Calculated properties

Calculations on KBi$_{3}$O$_{6}$ [R3, No. 146] with r2SCAN, for one domain at 0 K yield an absolute c-axis piezoelectric strain coefficient d$_{33}$ of 42.8 pC/N.
Calculations on ScO(OH) [Pmn2$_{1}$, No. 31] with r2SCAN, for one domain at 0 K yield an absolute c-axis piezoelectric strain coefficient d$_{33}$ of 4.8 pC/N.
With r2SCAN, for one domain at 0 K, we obtain for SrAlSiN$_{3}$ [Cc, No. 9] an absolute c-axis piezoelectric strain coefficient d$_{33}$ of 0.2 pC/N.
Calculations on BaSrTi$_{2}$O$_{6}$ [Cm, No. 8] with r2SCAN, for one domain at 0 K yield an absolute c-axis piezoelectric strain coefficient d$_{33}$ of 160.4 pC/N.
Calculations on MgZrO$_{3}$ [R3c, No. 161] with r2SCAN, for one domain at 0 K yield an absolute c-axis piezoelectric strain coefficient d$_{33}$ of 1.4 pC/N.
With r2SCAN, for one domain at 0 K, we obtain for NaLiI2 [Pmn21] an absolute c-axis piezoelectric strain coefficient d$_{33}$ of 65.3 pC/N.
Calculations on NaBiW2O8 [I-4] with r2SCAN, for one domain at 0 K yield an absolute c-axis piezoelectric strain coefficient d$_{33}$ of 0.0 pC/N.
With r2SCAN, for one domain at 0 K, we obtain for ZrTiO$_{4}$ [Pc, No. 7] an absolute c-axis piezoelectric strain coefficient d$_{33}$ of 0.7 pC/N.